At the DFT-PBE level, PdNiGeSi [Pm] (remark: doubtful: it includes the strain energy of another functional's geometry) shows a formation energy from the elements of -0.38 eV/atom.

At the AM05 level, Ti2MoWCN [Pmm2] (2 + 2 superlattice) shows a calculated electronic band gap of 0.00 eV.

At the PBEsol+D3 level, a 2D sheet of InGaSSe shows an electron affinity χ of 4.39 eV.

According to rev-vdW-DF2, a sheet of Ge2SbBiSe5 (two layers, parallel, Se over Sb) has a lattice parameter a of 4.045 Å, a mean nearest-neighbour distance of 2.824 Å, a vertical height h between the lowest and highest atoms of 29.99 Å and a center-to-center interlayer distance of 16.47 Å.

According to WC, PtCoSi2 [Pmc21] has a D(E) averaged from about 0.4 eV below to about 0.4 eV above E_F of 0.264 states/eV per atom.

According to DFT-PBEsol, a 2D sheet of TaSTe (remark: doubtful) has a work function Φ of 4.21 eV.

At the HSEsol level, a 2D sheet of MoTe2 (two layers, turned 180°, Te over a hollow) shows an ionisation energy of 5.30 eV.

According to DFT-r2SCAN, a 2D sheet of WSe2 (remark: doubtful: it includes the strain energy of another functional's geometry) has a formation energy from the elements of -0.61 eV/atom.

According to DFT-PBEsol, YNbN2Se [P-6m2] has a cell volume per atom of 15.3 A^3/atom.

At the MACE-MPA-0+D3(BJ) (machine-learned potential) level, HfZrCl8 [P-1] (2 + 2 superlattice) shows a cell volume per atom of 28.1 A^3/atom.

At the DFT-PBEsol level, LaYBr3Cl3 [P3] (2 + 2 superlattice) (remark: doubtful) shows a hole effective mass (harmonic mean over directions) of 1.078 m_0.

At the WC level, TaSnC2 [P3m1] (4 + 4 superlattice) (remark: doubtful: it includes the strain energy of another functional's geometry) shows a formation energy from the elements of 0.41 eV/atom.

According to DFT (LDA), a sheet of Bi2SeTe2 (two layers, turned 180°, Te over Bi) has an interlayer binding energy E_b of the two sheets of 0.260 J/m².

At the DFT-PBEsol level, HfZr2MoC4 [Cm] shows a formation energy from the elements of -0.26 eV/atom.

According to DFT-r2SCAN, BaPtAl [P-6m2] (remark: doubtful: it includes the strain energy of another functional's geometry) has a formation energy from the elements of -0.78 eV/atom.

As measured, Mo3Pt (Pm-3n) has a = 4.989 Å (A15). At the DFT-PBE level, Cr3Si-type Mo3Pt shows a lattice parameter a of 5.009 Å, a ρ of 12.76 g cm⁻³, a mean nearest-neighbour distance of 2.579 Å and an avg. distance from Pt to its 12 NNs of 2.800 Å.